Relaxed structures from a DFT study of the aqueous cleavage of the Si-O bond of Si(OPO(OH)2)(OSiH3)2-OSiH3 (a cluster model of SiO2) by water (helped by H3PO4); 3 further explicit waters

They can include metastable forms and fragments. Learned potentials proposed many of the starting structures.

The products' complex (22 H, 15 O, 2 P and 4 Si atoms, singlet), relaxed in B3LYP-D4 in a continuum of water:
43
pbc="F F F"
O 2.025 -2.356 -0.623
P 1.048 -2.27 -1.746
O 1.468 -1.361 -2.921
O 0.817 -3.663 -2.447
O -0.367 -1.799 -1.261
Si -1.219 -0.767 -0.302
O -2.754 -0.807 -0.775
Si -3.889 -0.429 -1.919
O -1.119 -1.227 1.224
Si -0.775 -1.15 2.836
O -1.644 2.473 0.98
Si -3.218 2.337 1.491
O -0.556 0.705 -0.568
O 2.556 1.709 2.073
P 2.732 0.729 0.973
O 2.111 -0.661 1.369
O 4.244 0.542 0.623
O 2.074 1.141 -0.402
O 0.296 0.845 -3.273
O 0.278 3.061 2.648
O 4.62 -1.442 -0.985
H 0.97 -0.457 -3.081
H 0.761 -4.426 -1.844
H -3.557 0.879 -2.528
H -3.894 -1.486 -2.957
H -5.202 -0.367 -1.243
H -0.26 0.191 3.183
H -2.036 -1.404 3.57
H 0.212 -2.2 3.167
H -3.649 3.569 2.193
H -4.029 2.124 0.272
H -3.372 1.174 2.402
H -0.957 1.463 -0.033
H -0.436 0.778 -3.908
H 1.098 2.547 2.435
H 2.081 -1.343 0.63
H 4.448 -0.229 -0.019
H 1.087 1.013 -0.454
H -0.123 1.043 -2.409
H 0.043 2.795 3.55
H -0.916 2.696 1.648
H 5.262 -2.084 -0.643
H 3.744 -1.889 -0.926

The reactants' complex (22 H, 15 O, 2 P and 4 Si atoms, singlet), relaxed in B3LYP-D4 in a continuum of water:
43
pbc="F F F"
O 0.267 4.144 2.087
P 0.578 2.847 1.472
O 2.139 2.611 1.195
O 0.072 1.637 2.317
O 0.017 2.677 0.022
Si -0.729 1.68 -1.059
O -1.436 2.633 -2.14
Si -1.623 4.121 -2.833
O -1.823 0.776 -0.284
Si -2.952 0.785 0.937
O 0.361 0.723 -1.733
Si 1.168 0.167 -3.062
O -0.216 -3.332 -0.671
O 3 0.144 0.387
P 2.051 -1.043 0.767
O 1.871 -1.823 -0.573
O 0.747 -0.62 1.375
O 2.918 -1.915 1.734
O -2.196 -1.723 -1.876
O -0.755 -2.846 1.934
O 1.64 -3.941 2.695
H 2.726 2.901 1.918
H 0.366 0.711 1.986
H -1.073 5.157 -1.928
H -0.901 4.139 -4.125
H -3.069 4.345 -3.053
H -4.256 0.422 0.341
H -3.016 2.137 1.534
H -2.556 -0.219 1.947
H 0.771 -1.23 -3.331
H 0.804 1.018 -4.221
H 2.621 0.261 -2.812
H -0.063 -4.262 -0.903
H -0.524 -3.324 0.271
H 2.702 1.049 0.661
H 1.066 -2.45 -0.633
H -0.387 -1.936 1.843
H -1.514 -2.331 -1.52
H -2.065 -0.904 -1.371
H 0.7 -3.665 2.562
H -1.624 -2.756 2.354
H 1.751 -4.033 3.654
H 2.443 -2.731 2.134
